Simulation summary

Sc3SiS2 (Immm) (+1% biaxial strain in the (001) plane) was studied in PET-OMat-S (machine-learned potential), where its energy difference ΔE with respect to the unstrained lattice equals 2.082 meV atom⁻¹ and its mean in-plane normal stress in the tension-positive convention equals 1.750 GPa.
C6H18N8O6S2 (P-1) (-1.2% biaxial strain in the (001) plane) was studied in rVV10, where its theoretical energy gap equals 2.78 eV.
Within HSE06@PBE, an ultrathin sheet of In2SeS (remark: doubtful) is found to have an EA of 4.14 eV.
Mo2Al2CrC5 (R3m) was studied in SCAN+rVV10, where its total magnetic moment per atom equals 0.13 μ_B/atom.
Ni5Pd2Fe (I4/mmm) was studied in EAM (force field) (remark: without LO-TO splitting), where its highest optical phonon frequency at Γ equals 287 cm^-1.
Within r2SCAN+D3(BJ), TlLiO (C2/m) is found to have an enthalpy of formation of -1.27 eV/atom.
Within HSE06+D3, C6H14N4O4S2 (P-1) (at 2 GPa) is found to have a longest O bond length in the first coordination shell of 1.436 Å and a volumetric strain of -12.17 %.
Within r²SCAN, TiMo5Ir2 (P-4m2) is found to have an a-axis length of 4.986 Å, a unit-cell edge length c of 4.946 Å, a density of 12.32 g/cm3 and a mean nearest-neighbour distance of 2.538 Å.